Computed values

We ran r2SCAN on r2SCAN+rVV10 geometries on a surface Ir atom (bonded to 9 Ir, and to C and Al of the adsorbate; 0.2 Å above the adsorbate-free surface's top heavy atom; one of 2 alike) beside intact adsorbed AlEt3 on adsorbate-free Ir(111) (coverage 0.98 per nm²) (remark: partly dissociated, with a bond stretched by over 18%) and found that its net Bader charge of the iridium atom in the ground state is -0.22 e and its Bader charge on Ir in the core-hole state, including the charge of the hole is -0.34 e.